CrF5 (space group P212121)
functional: r²SCAN+U+rVV10
m*h,a: 8.7 m₀

C12H8O3S (space group P-1)
functional: r²SCAN+rVV10
effective mass of holes at an angle of 9° to [101̄]: 5.0 m₀
hole effective mass at 9° from the normal to the ac plane: 11 m₀
effective mass of holes at an angle of 10° to [101]: 15 m₀

monoclinic Be₂Cs₂PbSe₄ (space group #12)
functional: r²SCAN+rVV10
hole effective mass along the b axis: 0.65 m₀
hole effective mass at 13° from the a axis: 0.96 m₀
mh at 13° to the (001) plane normal: 4.5 m₀

C12H10N4O3 (space group P-1)
functional: r²SCAN+rVV10
effective mass of holes at an angle of 5° to [11̄1]: 3.4 m₀
hole effective mass at 14° from the a axis: 4.4 m₀

monoclinic AcBrMoO₄ (space group #12)
functional: r²SCAN
m*h,∥c: 0.48 m₀

rhombohedral BrClHU (space group #160)
functional: r²SCAN+rVV10
ab-plane hole mass: 14 m₀

Rb2Ho2HfS6 (space group C2/m)
functional: r²SCAN+rVV10
hole effective mass along the b axis: 0.54 m₀
m*h,a: 0.58 m₀
effective mass of holes along c*: 21 m₀

monoclinic Pu₂RbS₈Sb (space group #8)
functional: r²SCAN+rVV10
hole effective mass at 4° from the a axis: 0.77 m₀
hole effective mass along the b axis: 1.2 m₀
mh at 4° to the (001) plane normal: 16 m₀